Simulation summary

According to HSE06-D3(BJ)//r²SCAN+rVV10, the reaction C4H10O3P* + H2O → BuPO3H2 + OH* at a full inhibitor layer of butylphosphonic acid (bound by BuPO3H2 + OH* → PC4H10O3* + H2O; 5.4 per nm²) on amorphous Al2O3 with 7.2 OH per nm² (1.11 nm² cell) (remark: r2SCAN+rVV10 missed its lab check on layers' densities and losses; one patch of a glass that a learned potential made; other bonds change too; the reference surface relaxed to a lower form; the slab has a lower form) has an overall reaction energy, separated reactants to separated products of 1.52 eV.